{"formula": "ZnBiO₃", "sg": "R3", "case": "p-type conduction", "xc": "r2SCAN+SOC", "remark": "The undoped crystal's own electrons and holes change the coefficient by 10 μV/K or more up to 10¹⁸ per cm³ at 600 K and up to 10¹⁹ at 900 K, and the second set's often at heavier doping and lower temperature too. Those values, of which some even have their sign reversed, hang on the gap, and on giving electrons and holes the same relaxation time. r2SCAN usually makes a gap too narrow. HSE06 gives these bands a gap of 1.46 eV", "thermoelectric power at room temperature and a carrier density of 1e+18 cm⁻³ [μV/K]": 715, "thermoelectric power at room temperature and a carrier density of 1e+19 cm⁻³ [μV/K]": 517, "thermoelectric power at room temperature and a carrier density of 1e+20 cm⁻³ [μV/K]": 319, "thermoelectric power at room temperature and a carrier density of 1e+21 cm⁻³ [μV/K]": 126}
{"formula": "HgCu₂SiSeS₃", "sg": "Cm", "case": "n-type conduction", "xc": "r2SCAN+SOC", "remark": "The undoped crystal's own electrons and holes change the coefficient by 10 μV/K or more up to 10¹⁹ per cm³ at 900 K, and the second set's often at heavier doping and lower temperature too. Those values hang on the gap, and on giving electrons and holes the same relaxation time. r2SCAN usually makes a gap too narrow. HSE06 gives these bands a gap of 1.39 eV", "thermoelectric power at room temperature and a carrier density of 1e+18 cm⁻³ [μV/K]": -268, "thermoelectric power at room temperature and a carrier density of 1e+19 cm⁻³ [μV/K]": -106, "thermoelectric power at room temperature and a carrier density of 1e+20 cm⁻³ [μV/K]": -48}
{"formula": "C₁₂H₁₀Br₄Hg₂N₄", "sg": "P1̄", "case": "p-type conduction", "xc": "r2SCAN+SOC", "remark": "The holes are so heavy that they may hop rather than move in bands, which the calculation assumes", "thermoelectric power at room temperature and a carrier density of 1e+18 cm⁻³ [μV/K]": 699, "thermoelectric power at room temperature and a carrier density of 1e+19 cm⁻³ [μV/K]": 501, "thermoelectric power at room temperature and a carrier density of 1e+20 cm⁻³ [μV/K]": 303, "thermoelectric power at room temperature and a carrier density of 1e+21 cm⁻³ [μV/K]": 109}
{"formula": "InAgGeTe₄", "sg": "I4̄", "case": "n-type conduction", "xc": "HSE06+SOC", "thermoelectric power at room temperature and a carrier density of 1e+18 cm⁻³ [μV/K]": -438, "thermoelectric power at room temperature and a carrier density of 1e+19 cm⁻³ [μV/K]": -250, "thermoelectric power at room temperature and a carrier density of 1e+20 cm⁻³ [μV/K]": -119, "thermoelectric power at room temperature and a carrier density of 1e+21 cm⁻³ [μV/K]": -49}